Calculated properties

crystal	method	remark	standard deviation over sites of the lowest single-hop barrier (charge -1, F moves to another place) [eV]
F interstitial in amorphous In-Ga-Zn-O (In:Ga:Zn = 1:1:4)	HSE06 (relaxed in HSE06)	a learned potential made the glass; not checked against measurements; a lower hop is often missed; one hop doesn't show how mobile it is	0.33